Calculated properties

formula & case & theory & remark & distance from adsorbate O to the bonded surface N atom [Å] & distance from adsorbate O to the bonded surface Si atom [Å] & height along the surface normal, measured from the adsorbate-free slab's topmost heavy atom [Å] \\
\hline
β-Si3N4(10-10) with 4.5 NH2 and 4.5 NH per nm² & O atom (bonded to N and Si of the surface) of adsorbed atomic O, coverage 0.76 per nm² & r²SCAN+rVV10 & at best metastable, as a reacted form is lower; a bond of the surface opens & 1.49 & 1.68 & -1.1 \\